EtOH adsorbed on Mo(110), with half a layer of O in threefold hollows (2×1), intact molecule, surface coverage 0.89 nm^-2 by rev-vdW-DF2 -> closest bonding distance of adsorbate O to surface Mo 2.38 Å